{"compound": "CsRbSnI6", "space_group": "F-43m", "system": "Nb(Sn), 1 of 4 replaced", "method": "DFT-PBEsol", "cell length a [Å]": 11.47, "average distance from the dopant site to its 6 nearest neighbors [Å]": 2.770, "relative change in mean atomic volume [%]": -0.865}